Compound	Symmetry	Method	Mean density of states in a window of roughly ±0.4 eV centred on E_F [states/eV per atom]
RbTi5Se8	C2/m	r2SCAN+D3(BJ)	0.657